First-principles data

DFT-r2SCAN run on tetragonal SrInN in P4/nmm, (1 0 0) surface plane, 3.8 Å thick film finished: avg. NN distance rNN = 2.153 angstrom, height difference between the highest and lowest nuclei in the film = 2.173 angstrom, minimum nearest-neighbour distance = 2.032 angstrom
DFT-r2SCAN run on SrPtAl2 in R-3m, (11-20) surface, 10.8 Å film finished: avg. NN distance rNN = 2.684 angstrom, height difference between the highest and lowest nuclei in the film = 9.330 angstrom, minimum nearest-neighbour distance = 2.419 angstrom
DFT-HSE06 run on Cs2Y2S3Te in P3m1, (11-20) surface, 8.3 Å film finished: avg. NN distance rNN = 2.854 angstrom, height difference between the highest and lowest nuclei in the film = 7.798 angstrom, minimum nearest-neighbour distance = 2.573 angstrom
DFT-PBEsol run on Ti₂Nb, slab model of the (001) surface, thickness ≈ 13 Å, Hf substituted for the outermost Ti finished: avg. NN distance rNN = 2.806 angstrom, geometric thickness (center to center of the outermost atoms) = 11.86 angstrom, substituent–host NN distance in the slab = 2.852 angstrom
DFT-r2SCAN run on tetragonal SrCaTi₂O₆ in I-42m, (1 0 0) surface plane, 5.4 Å thick film finished: avg. NN distance rNN = 1.954 angstrom, height difference between the highest and lowest nuclei in the film = 4.573 angstrom, minimum nearest-neighbour distance = 1.773 angstrom
DFT-r2SCAN run on tetragonal CaRuRhC₂ in I-4m2, (1 0 0) surface plane, 7.4 Å thick film finished: avg. NN distance rNN = 2.064 angstrom, height difference between the highest and lowest nuclei in the film = 7.081 angstrom, minimum nearest-neighbour distance = 1.849 angstrom
r2SCAN+rVV10 run on InSbS4 in P2/m, sheet, 1 layer finished: avg. NN distance rNN = 2.530 angstrom, geometric thickness (center to center of the outermost atoms) = 2.990 angstrom, unit-cell parameter a = 3.660 angstrom, unit-cell parameter b = 6.374 angstrom
DFT-r2SCAN run on Ta8Nb5 in P-1, (100) surface, 15.7 Å film finished: avg. NN distance rNN = 2.761 angstrom, height difference between the highest and lowest nuclei in the film = 14.81 angstrom, minimum nearest-neighbour distance = 2.570 angstrom
DFT-r2SCAN run on rhombohedral MgSc₂Au₄In in R-3m, (11-20) surface plane, 9.4 Å thick film finished: avg. NN distance rNN = 2.815 angstrom, height difference between the highest and lowest nuclei in the film = 7.323 angstrom, minimum nearest-neighbour distance = 2.753 angstrom
DFT-r2SCAN run on Ca2LaZn2Ga2 in R-3m, (11-20) surface, 8.8 Å film finished: avg. NN distance rNN = 2.745 angstrom, height difference between the highest and lowest nuclei in the film = 6.740 angstrom, minimum nearest-neighbour distance = 2.463 angstrom
DFT-PBEsol run on tetragonal U₂Ni₂Sn in P4/mbm, (1 0 0) surface plane, 13.3 Å thick film finished: avg. NN distance rNN = 2.570 angstrom, height difference between the highest and lowest nuclei in the film = 11.35 angstrom, minimum nearest-neighbour distance = 2.498 angstrom
DFT-r2SCAN run on rhombohedral Pb₄SnS₄Te in R3m, (11-20) surface plane, 4.2 Å thick film finished: avg. NN distance rNN = 2.724 angstrom, height difference between the highest and lowest nuclei in the film = 2.319 angstrom, minimum nearest-neighbour distance = 2.614 angstrom
DFT-PBEsol run on PbSnTe₂, slab model of the (11-20) surface, film thickness ~9 Å, {110}-oriented with respect to the parent cubic axes, S in place of the outermost Te finished: avg. NN distance rNN = 2.730 angstrom, geometric thickness (center to center of the outermost atoms) = 6.333 angstrom, substituent–host NN distance in the slab = 2.562 angstrom
DFT-r2SCAN run on triclinic SbAlTe₃ in P-1, (0 0 1) surface plane, 21.5 Å thick film finished: avg. NN distance rNN = 2.705 angstrom, height difference between the highest and lowest nuclei in the film = 20.09 angstrom, minimum nearest-neighbour distance = 2.542 angstrom
DFT-r2SCAN run on tetragonal NbSn₂ in I4/mmm, (0 0 1) surface plane, 4.6 Å thick film finished: avg. NN distance rNN = 2.921 angstrom, height difference between the highest and lowest nuclei in the film = 2.899 angstrom, minimum nearest-neighbour distance = 2.899 angstrom
DFT-r2SCAN run on monoclinic Zr₃Zn₄In₂ in C2/m, (0 1 0) surface plane, 8.8 Å thick film finished: avg. NN distance rNN = 2.698 angstrom, height difference between the highest and lowest nuclei in the film = 7.266 angstrom, minimum nearest-neighbour distance = 2.434 angstrom